Calculated properties

the (100) Al5Fe2Ti surface (I4/mmm, no. 139) (3.9 Å thick layer) was studied in HSE06 (remark: doubtful: it includes the strain energy of another functional's geometry), where its surface energy γ equals 1.67 J/m².
Within HISS, the (100) MgSb2Sr2 surface (Cmc21, no. 36) (7.1 Å thick layer) (remark: doubtful: it includes the strain energy of another functional's geometry) is found to have a surface energy γ of 0.82 J/m².
The (010) surface of PtSbSe (Pmn21) (15.5 Å film) was studied in r2SCAN, where its surface energy γ equals 1.27 J/m².
Within PBEsol, the (110) C5Hf2NbTa2 surface (I4/mmm, no. 139) (9.0 Å thick layer) is found to have a surface energy γ of 1.73 J/m².
the (010) Ni2Pt surface (C2/m, no. 12) (7.3 Å thick layer) was studied in r2SCAN, where its surface energy γ equals 2.31 J/m².
the (110) AlLa3Zn2 surface (P4/mmm, no. 123) (13.0 Å thick layer) was studied in optB88-vdW (remark: doubtful: it includes the strain energy of another functional's geometry), where its surface energy γ equals 0.92 J/m².
the (101) B2V3 surface (P4/mbm, no. 127) (9.2 Å thick layer) was studied in HSE06 (remark: doubtful: it includes the strain energy of another functional's geometry), where its surface energy γ equals 4.26 J/m².
The (11-20) surface of Ti4AlSnC2 (P-6m2) (4.6 Å film) was studied in HSE12s (remark: doubtful: it includes the strain energy of another functional's geometry), where its surface energy γ equals 2.48 J/m².
Within PBEsol, the (110) AlCuIrTi surface (F-43m, no. 216) (8.5 Å thick layer) is found to have a surface energy γ of 1.95 J/m².
Within N12, the (11-20) AuCuF6 surface (R-3, no. 148) (10.6 Å thick layer) (remark: doubtful: it includes the strain energy of another functional's geometry) is found to have a surface energy γ of 0.50 J/m².
The (110) surface of TiWN (I41md) (8.9 Å film) was studied in HSE06 (remark: doubtful: it includes the strain energy of another functional's geometry), where its surface energy γ equals 3.10 J/m².
Within PBEsol, the (10-10) surface of In3SbTe2 (P-3m1) (11.2 Å film) is found to have a surface energy γ of 0.50 J/m².
the (101) Al3Co2Zn surface (P4/mmm, no. 123) (10.9 Å thick layer) was studied in optB86b-vdW (remark: doubtful: it includes the strain energy of another functional's geometry), where its surface energy γ equals 2.02 J/m².
Within MACE-MPA-0 (machine-learned potential), the (101) Ge2MoZr2 surface (P4/mbm, no. 127) (9.9 Å thick layer) is found to have a surface energy γ of 1.94 J/m².
The (010) surface of NaBH3 (P-1) (12.7 Å film) was studied in r2SCAN, where its surface energy γ equals 0.26 J/m².
the (001) foordite Nb2O6Sn surface (11.1 Å thick layer) was studied in optPBE-vdW (remark: doubtful: it includes the strain energy of another functional's geometry), where its surface energy γ equals 0.80 J/m².
The (10-10) surface of AuAg5 (P-62m) (8.6 Å film) was studied in HSE06 (remark: doubtful: it includes the strain energy of another functional's geometry), where its surface energy γ equals 0.90 J/m².
the (10-10) Pd6Sb2Si surface (P-62m, no. 189) (18.1 Å thick layer) was studied in LDA (remark: doubtful: it includes the strain energy of another functional's geometry), where its surface energy γ equals 1.18 J/m².
the (100) AlGa2N2P surface (Imm2, no. 44) (10.2 Å thick layer) was studied in r2SCAN, where its surface energy γ equals 1.02 J/m².
the (11-20) Cu2Se2Sr surface (P-3m1, no. 164) (8.2 Å thick layer) was studied in HSE06, where its surface energy γ equals 0.40 J/m².
Within SevenNet-l3i5 (machine-learned potential), the (001) surface of SrRuPb2O6 (P21/c) (16.6 Å film) is found to have a surface energy γ of 0.47 J/m².
Within PBEsol, the (001) CrGe2LiO6 surface (C2/c, no. 15) (10.2 Å thick layer) is found to have a surface energy γ of 1.19 J/m².
Within HSEsol, the (010) CaCu2Mg5 surface (Immm, no. 71) (4.1 Å thick layer) (remark: doubtful: it includes the strain energy of another functional's geometry) is found to have a surface energy γ of 0.84 J/m².
Within r2SCAN+rVV10, the (001) monoclinic GeO2 surface (4.4 Å thick layer) (remark: doubtful: it includes the strain energy of another functional's geometry) is found to have a surface energy γ of 1.98 J/m².